Compound  System  Method  Remark  Mean electronic dielectric constant
monoclinic (P21/c) Hf0.5Zr0.5O2 with Ca on 3.12% of the cation sites and W on 3.12% of the cation sites  stress-free, one quasi-random Hf15Zr15CaWO64 cell  LDA  not checked against measurements  5.21
P42/nmc tetragonal HfO2 containing 9.38% aluminum and 9.38% vanadium on the metal sites  zero pressure, one Hf26Al3V3O64 SQS  PBEsol  not checked against measurements; the tetragonal cell is distorted, and is tetragonal only on average  5.25
Sn-doped tetragonal ZrO2 (P42/nmc) with 6.25% of the cation sites substituted  on a (001) polar-phase template at -2% epitaxial strain, in its own energetically favored orientation, one Zr30Sn2O64 quasirandom configuration  r2SCAN+rVV10  not checked against measurements  5.05
monoclinic Hf0.5Zr0.5O2, space group P21/c, with Ba on 6.25% and Nb on 12.5% of cation sites  zero pressure, one Hf13Zr13Nb4Ba2O64 SQS  PBEsol  not checked against measurements  5.34
La- and H-doped o-HfO2 (Pca2₁), La on 3.12% of cation sites and H on 1.56% of anion sites  zero pressure, one Hf31LaO63H SQS  PBEsol  not checked against measurements  5.14
Eu-doped monoclinic HfO2 (P21/c) with Eu on 18.8% of cation sites and charge-compensating vacancies on 4.69% of O sites  zero pressure, one Hf26Eu6O61 SQS  LDA  not checked against measurements  4.82
silver-doped Hf0.5Zr0.5O2 in the polar Pca2_1 phase, Ag on 6.25% of cation sites with compensating V_O on 4.69% of O sites  zero pressure, one Hf15Zr15Ag2O61 SQS  r2SCAN+rVV10  not checked against measurements  4.88
ZrO2 in the monoclinic P21/c phase, Sc substituting on 6.25% of cation sites and Cl on 3.12% of anion sites  zero pressure, one Zr30Sc2O62Cl2 SQS  LDA  not checked against measurements  5.38
polar orthorhombic ZrO2 whose cation sites are 6.25% La and 6.25% Sc, with 3.12% of the O sites vacant to compensate  zero pressure, one Zr28La2Sc2O62 SQS  r2SCAN  not checked against measurements; a more distorted form of the stress-free polar phase is lower  4.92
P42/nmc tetragonal HfO2 containing 6.25% lanthanum and 6.25% phosphorus on the metal sites  zero pressure, one Hf28La2P2O64 SQS  LDA  not checked against measurements; the tetragonal cell is distorted, and is tetragonal only on average; the cell is held, and may deform if free  5.01